Computed values

Q: What does r2SCAN meta-GGA give for AgInGe2O6 [C2/c]?
A: The m_h* at 19° from [101] is 6.8 m0, the effective mass of holes in the b direction is 10 m0 and the m_h* at 17° from [10−1] is 14 m0.

Q: What does r2SCAN+rVV10 give for the sodium lanthanum samarium sulfide Na3La2SmS6 [C2/m]?
A: The m_h* (⊥ ab plane) is 0.99 m0, the a-axis hole effective mass is 2.3 m0 and the effective mass of holes in the b direction is 2.3 m0.

Task: estimate the r2SCAN+rVV10 result for C8H5BF3IO4 [P-1].
Answer: m_h* at 8° from [1−10] 2.2 m0 and m_h* at 9° from [110] 4.0 m0

Task: estimate the r2SCAN meta-GGA result for the strontium calcium titanium oxide Sr3CaTi4O12 [C2].
Answer: m_h* at 2° from [101] 1.6 m0, effective mass of holes in the b direction 1.6 m0 and m_h* at 2° from [10−1] 4.6 m0

Task: estimate the r2SCAN+rVV10 result for GaTeBr [Cmc21].
Answer: a-axis hole effective mass 0.41 m0, hole eff. mass (c direction) 0.87 m0 and effective mass of holes in the b direction 2.8 m0

Q: What does r2SCAN+U give for CaCmV2O6 [Pc]?
A: The m_h* (⊥ ab plane) is 3.1 m0, the a-axis hole effective mass is 5.1 m0 and the effective mass of holes in the b direction is 5.2 m0.

Task: estimate the r2SCAN+U result for ZnNiGaO4 [C2/c].
Answer: m* of holes at 9° from the normal to (001) 1.0 m0, hole effective mass at 9 degrees from the crystallographic a direction 2.4 m0 and effective mass of holes in the b direction 3.0 m0

Q: What does r2SCAN meta-GGA give for CsKRe2O8 [R-3m]?
A: The ab-plane hole mass is 7.9 m0 and the hole eff. mass (c direction) is 3.5 m0.

Q: What does r2SCAN+rVV10 give for the potassium cerium scandium selenide K3CeSc3Se8 [R-3m]?
A: The ab-plane hole mass is 0.69 m0 and the hole eff. mass (c direction) is 15 m0.

Task: estimate the r2SCAN+rVV10 result for K3Y3ZrS8 [R-3m].
Answer: ab-plane hole mass 0.62 m0 and hole eff. mass (c direction) 9.2 m0

Task: estimate the r2SCAN meta-GGA result for the sodium chromium tantalum selenide Na2Cr2TaSe6 [C2/m].
Answer: effective mass of holes in the b direction 1.2 m0, m* of holes at 3° from the normal to (100) 1.9 m0 and hole effective mass m_h* at 3° from [001] 5.0 m0

Q: What does r2SCAN+rVV10 give for TlNpS2F [P2_1/m]?
A: The effective mass of holes in the b direction is 2.1 m0, the hole effective mass m_h* at 2° from [001] is 3.3 m0 and the m* of holes at 2° from the normal to (100) is 18 m0.

Task: estimate the r2SCAN+rVV10 result for the barium scandium antimonide Ba3ScSb3 [P2_1/c].
Answer: effective mass of holes in the b direction 1.1 m0, m* of holes at 18° from the normal to (001) 1.4 m0 and hole effective mass at 18 degrees from the crystallographic a direction 4.8 m0

Task: estimate the r2SCAN meta-GGA result for the potassium thallium cadmium fluoride K3Tl3CdF8 [R-3m].
Answer: ab-plane hole mass 13 m0 and hole eff. mass (c direction) 16 m0

Task: estimate the r2SCAN+U result for YBi2FeO6 [R3].
Answer: ab-plane hole mass 2.5 m0 and hole eff. mass (c direction) 7.8 m0

Task: estimate the r2SCAN meta-GGA result for the gadolinium scandium oxide Gd3ScO6 [R-3].
Answer: ab-plane hole mass 6.6 m0 and hole eff. mass (c direction) 7.0 m0

Q: What does r2SCAN meta-GGA give for LaScGeO5 [C2/c]?
A: The hole effective mass m_h* at 4° from [001] is 0.80 m0, the effective mass of holes in the b direction is 5.3 m0 and the m* of holes at 4° from the normal to (100) is 8.6 m0.

Task: estimate the r2SCAN+U+rVV10 result for MnAl2I6Br2 [C2/m].
Answer: m_h* at 9° from [10−1] 1.1 m0, effective mass of holes in the b direction 2.0 m0 and m_h* at 28° from [101] 4.0 m0

Task: estimate the r2SCAN+U result for Co5(HPO4)2(PO4)2·4H2O [C2/c].
Answer: effective mass of holes in the b direction 27 m0, hole effective mass m_h* at 4° from [001] 31 m0 and m* of holes at 4° from the normal to (100) 49 m0

Task: estimate the r2SCAN meta-GGA result for Na2Cd2PoO6 [C2/m].
Answer: m_h* at 10° from [101] 4.4 m0, effective mass of holes in the b direction 5.9 m0 and m_h* at 10° from [10−1] 21 m0

Q: What does r2SCAN meta-GGA give for NdAlH6 [R-3m]?
A: The ab-plane hole mass is 0.80 m0 and the hole eff. mass (c direction) is 0.93 m0.

Q: What does r2SCAN+rVV10 give for C9H11NO6S [P-1]?
A: The a-axis hole effective mass is 5.3 m0.

Q: What does r2SCAN meta-GGA give for AgMoO2(PO4) [P21/c]?
A: The hole effective mass m_h* at 7° from [001] is 2.7 m0, the effective mass of holes in the b direction is 21 m0 and the m* of holes at 7° from the normal to (100) is 38 m0.

Q: What does r2SCAN+U give for NiMoO4·H2O [C2/c]?
A: The effective mass of holes in the b direction is 1.5 m0, the hole effective mass at 5 degrees from the crystallographic a direction is 2.5 m0 and the m* of holes at 5° from the normal to (001) is 15 m0.

Q: What does r2SCAN meta-GGA give for Ca3GeO [Pnma]?
A: The effective mass of holes in the b direction is 0.15 m0, the hole eff. mass (c direction) is 0.17 m0 and the a-axis hole effective mass is 0.18 m0.

Q: What does r2SCAN+U give for LiMnAsO4 [Pnma]?
A: The effective mass of holes in the b direction is 7.9 m0, the hole eff. mass (c direction) is 20 m0 and the a-axis hole effective mass is 21 m0.

Task: estimate the r2SCAN meta-GGA result for SrCaTi2O6 [Pmc21].
Answer: a-axis hole effective mass 2.4 m0, effective mass of holes in the b direction 3.1 m0 and hole eff. mass (c direction) 3.7 m0

Task: estimate the r2SCAN+rVV10 result for CsUTe2Cl [P21/m].
Answer: effective mass of holes in the b direction 3.1 m0

Task: estimate the r2SCAN+U result for the barium manganese vanadium oxide BaMnV2O8 [C2/m].
Answer: effective mass of holes in the b direction 1.2 m0, m_h* at 8° from [10−1] 3.8 m0 and m*_h (∥ [101]) 14 m0

Task: estimate the r2SCAN meta-GGA result for Ca3(BO3)2 [P-1].
Answer: hole effective mass m_h* at 17° from [010] 1.1 m0, m_h* at 20° from [1−1−1] 1.7 m0 and m_h* at 9° from [111] 11 m0

Q: What does r2SCAN meta-GGA give for Na4TlIn3O8 [R-3m]?
A: The ab-plane hole mass is 2.9 m0.

Task: estimate the r2SCAN+rVV10 result for the cesium potassium lutetium antimonide Cs2KLuSb2 [Ibam].
Answer: hole eff. mass (c direction) 0.45 m0 and a-axis hole effective mass 3.0 m0